First-principles data

1. HCO adsorbed on Al-terminated D023-ZrAl3(110): rev-vdW-DF2 shortest C–Al bond length between adsorbate and surface 1.95 Å, shortest C–Zr bond length between adsorbate and surface 2.48 Å, shortest O–Al bond length between adsorbate and surface 1.86 Å, shortest O–Zr bond length between adsorbate and surface 2.37 Å, r(C–H) within the adsorbate 1.10 Å, r(C–O) within the adsorbate 1.38 Å
2. CHNH2 adsorbed on Al/Cu-terminated θ-CuAl2(101): rev-vdW-DF2 shortest C–Al bond length between adsorbate and surface 1.96 Å, shortest C–Cu bond length between adsorbate and surface 2.03 Å, shortest N–Al bond length between adsorbate and surface 2.03 Å, r(C–H) within the adsorbate 1.10 Å, r(C–N) within the adsorbate 1.50 Å, r(N–H) within the adsorbate 1.03 Å
3. CH3CCH2/Ni2Al3(10-11) (Al-terminated): rev-vdW-DF2 shortest C–Al bond length between adsorbate and surface 2.02 Å, largest C-H bond length inside the adsorbate 1.13 Å, longest C-C bond length in the adsorbate 1.53 Å
4. SiMe3Cl adsorbed on AlN(0001), with three F for every four top Al atoms, not dissociated, surface concentration 1.00E14 cm-2: r2SCAN+rVV10 (remark: the slab has an unscreened polarization field; at best metastable, as a reacted form is lower in r2SCAN+rVV10; a bond of the surface opens) shortest bond from adsorbate C to surface Al 2.35 Å, shortest bond from adsorbate Cl to surface Al 2.33 Å, largest change in Si-Cl bond length on adsorption 0.067 Å, largest change in Si-C bond length on adsorption -0.023 Å, largest change in C-H bond length on adsorption 0.015 Å
5. CH3CH(CH3)NCH2 adsorbed on Al-terminated NiAl(100): rev-vdW-DF2 shortest C–Al bond length between adsorbate and surface 2.07 Å, shortest N–Al bond length between adsorbate and surface 1.97 Å, largest C-N bond length inside the adsorbate 1.51 Å, C–C bond distance in the adsorbate 1.53 Å
6. adsorbed CO on CoAl(110) (mixed Al/Co termination, Al precoverage 13.2 nm⁻²), surface cell area 0.91 nm²: rev-vdW-DF2 shortest C–Al bond length between adsorbate and surface 2.00 Å, shortest O–Al bond length between adsorbate and surface 1.94 Å, r(C–O) within the adsorbate 1.45 Å
7. CH3CO on Al/Cu-terminated η2-CuAl(001) (axis setting b < c < a): rev-vdW-DF2 shortest C–Al bond length between adsorbate and surface 2.04 Å, shortest O–Al bond length between adsorbate and surface 1.88 Å, largest C-H bond length inside the adsorbate 1.11 Å, C–C bond distance in the adsorbate 1.50 Å, r(C–O) within the adsorbate 1.29 Å
8. adsorbed C2 on IrAl(110) (mixed Al/Ir termination, Al precoverage 15.6 nm⁻²), surface cell area 1.02 nm²: rev-vdW-DF2 (remark: the surface itself rearranges) shortest C–Al bond length between adsorbate and surface 2.02 Å, C–C bond distance in the adsorbate 1.30 Å